Computed values

Formula  Case  Theory  Remark  Result
the Si vacancy on Ir/Si-terminated MnP-type IrSi(010)  ideal cut  PBEsol  the same calculation in r2SCAN missed its lab check on pure metals' adatoms; the perfect crystal would probably distort at 0 K; a lower path may exist; this ideal face wouldn't be stable in equilibrium; the crystal distorts easily, so it may depend on the cell; may not be converged with the cell's size  activation energy for diffusion along [100] (formation + migration), stoichiometric crystal at 300 °C 2.02 eV; Q_⊥ (E_f + E_m) for diffusion perpendicular to [100], stoichiometric crystal at 300 °C 2.02 eV
the Ni adatom on Ni/Si-terminated fluorite NiSi2(110)  ideal cut  PBEsol  the same calculation in r2SCAN missed its lab check on pure metals' adatoms; which defect holds an off-stoichiometry is unsure; this ideal face wouldn't be stable in equilibrium  activation energy for diffusion along [1̄10] (formation + migration), stoichiometric crystal at 300 °C 2.40 eV